Simulation summary

With MS1, we obtain for UFe2P2 (space group P4/nmm) (+1.5% biaxial strain in the (001) plane, other dimensions held) a mean density of states in a window of roughly ±0.2 eV centred on E_F of 0.861 states/eV per atom, a spin polarisation near the Fermi level of 50.22 % and a max. atomic spin moment m_s of 0.345 Bohr magnetons.